Simulation summary

| Crystal | System | Theory | Remark | Result |
|---|---|---|---|---|
| organosilicate glass (SiCOH) with one methyl group to each Si (modelled as Si22C22O33H66) | reaction Si-O + H2O → Si-OH + H-O of one molecule with one Si-O bond, at one 1.62 Å bond picked as typical, with the attacked Si bonded to 3 O and 1 C, and the leaving O to 2 Si at an angle of 168° to the bond | transition-state theory on r²SCAN+rVV10 | not checked against measurements; the glass is a bond-switching model; no tunnelling or back reaction | log10 of the pre-exponential factor in s⁻¹ at 25 °C, including the zero-point contribution 13.6; log10 of the rate constant in s⁻¹ from the pre-reaction complex at 400 °C 1.6; decadic logarithm of the rate in s⁻¹, normalised per bond, with the dissolved molecules in equilibrium with 1 bar of gas at 400 °C -4.3; log10 of the pre-exponential factor in s⁻¹ at 400 °C, including the zero-point contribution 12.6; log10 of the rate constant in s⁻¹ from the pre-reaction complex at 900 °C 5.9; decadic logarithm of the rate in s⁻¹, normalised per bond, with the dissolved molecules in equilibrium with 1 bar of gas at 900 °C -0.4 |
| a-SiBCN (8 at.% H, Si₂₈B₂₄N₅₄C₈H₁₀ supercell) | reaction B-N + H2 → B-H + H-N of one molecule with one B-N bond, for one 1.55 Å B–N bond chosen for a low-energy transition state, attacked B bonded to 3 N, leaving N bonded to 2 B and 1 Si at 105° and 118° to that bond | transition-state theory on r²SCAN+rVV10 | not checked against measurements; the glass is a bond-switching model; no tunnelling or back reaction | log10 of the pre-exponential factor in s⁻¹ at 25 °C, including the zero-point contribution 9.9; log10 of the pre-exponential factor in s⁻¹ at 400 °C, including the zero-point contribution 10.1; log10 of the pre-exponential factor in s⁻¹ at 900 °C, including the zero-point contribution 10.0 |
| B- and P-doped silica glass with B:P:Si = 3:2:14 (simulated as Si₂₈B₆P₄O₇₅) | reaction P=O + H2O → P(OH)-OH of one molecule with one P=O bond, one reaction site chosen for a low transition state: 1.46 Å double bond, attacked P 4-fold coordinated by O, doubly bonded O coordinated to 1 P | transition-state theory on r²SCAN+rVV10 | not checked against measurements; the glass is a bond-switching model; other bonds change too; a higher saddle may lie on the way; no tunnelling or back reaction | log10 of the pre-exponential factor in s⁻¹ at 25 °C, including the zero-point contribution 13.9; log10 of the rate constant in s⁻¹ from the pre-reaction complex at 400 °C 8.8; decadic logarithm of the rate in s⁻¹, normalised per bond, with the dissolved molecules in equilibrium with 1 bar of gas at 400 °C 1.8; log10 of the pre-exponential factor in s⁻¹ at 400 °C, including the zero-point contribution 12.9; log10 of the rate constant in s⁻¹ from the pre-reaction complex at 900 °C 10.3; decadic logarithm of the rate in s⁻¹, normalised per bond, with the dissolved molecules in equilibrium with 1 bar of gas at 900 °C 3.0 |
| amorphous MgSiO3 | reaction Si-O + NH3 → Si-NH2 + H-O of one molecule with one Si-O bond, at one 1.62 Å bond picked as typical, with the attacked Si bonded to 4 O, and the leaving O to 1 Si and 3 Mg at angles of 80°, 128° and 139° to the bond | transition-state theory on r²SCAN+rVV10 | not checked against measurements; a learned potential made the glass; other bonds change too; the highest of 3 saddles; includes the molecule's move from another atom, where it may react more easily; no tunnelling or back reaction | log10 of the pre-exponential factor in s⁻¹ at 25 °C, including the zero-point contribution 14.0; log10 of the pre-exponential factor in s⁻¹ at 400 °C, including the zero-point contribution 13.4; log10 of the pre-exponential factor in s⁻¹ at 900 °C, including the zero-point contribution 13.2 |